Calculated properties

NbCoSi in F4̄3m, uniaxial strain ε = +1.5% along [111]
functional: BEEF-vdW
computed E_gap: 0.86 eV

Na₂Li₂ZrO₄ in C2/m
functional: r2SCAN meta-GGA
D_calc: 3.297 g/cc
mean distance to the closest neighbouring atom: 2.046 Å
lattice parameter a: 10.95 Å
b-axis lattice constant: 3.225 Å
cell parameter along the c axis: 7.769 Å
β (conventional cell): 127.8 deg

Ag₂ZnSnS₄ in I4̄
functional: GGA-PBEsol
heat of formation: -0.41 eV per atom

coloradoite (HgTe), +1.2% (001) biaxial strain
functional: GGA-PBEsol
E_strained − E_unstrained: 1.055 meV per atom
mean in-plane stress σ_∥ (positive = tensile): 0.429 GPa

Rb2BaSrI6 in R3
functional: SCAN+rVV10
reciprocal of the direction-averaged inverse hole effective mass: 0.992 m_0

BaZnS₂O₈ in R3̄
functional: MACE-MPA-0 (machine-learned potential)
lowest Γ-point phonon frequency excluding acoustic modes (imaginary reported as negative): 75.65 cm⁻¹

Lu₄N₂TeSSe in Cm
functional: r2SCAN meta-GGA
static dielectric constant: 15.8

Ti₄NbCo in P4/mmm, shear strain of +6.75% between the [001] and [100] directions
functional: GGA-PBEsol
total magnetic moment per atom: 0.03 μB per atom

YVO₄ in P4/nbm
functional: HSE12
computed E_g (direct): 4.262 eV
lab value: YVO4 (I41/amd): band gap 3.7 eV (phosphor host, Eu activated)

K₂SiAs₂ in Ibam
functional: r2SCAN meta-GGA
average volume per atom: 29.6 Å3/atom

CsKSb₂SSe₃ in P1
functional: DFT-LDA
isotropic shear modulus μ (Hill approximation): 6.60 GPa
VRH Young's modulus: 17.30 GPa
ω_max(Γ) of the simulation cell: 312.6 cm⁻¹
VRH Poisson's ratio: 0.310
longitudinal sound velocity v_l (polycrystalline): 2.372 km s⁻¹
transverse sound velocity v_t of the polycrystalline aggregate: 1.243 km s⁻¹

β-MgAgSb in P4/nmm, +0.75% biaxial strain in the (100) plane
functional: HSE06 hybrid DFT
remark: without LO-TO splitting
maximum zone-center phonon frequency (no LO-TO splitting): 204 cm⁻¹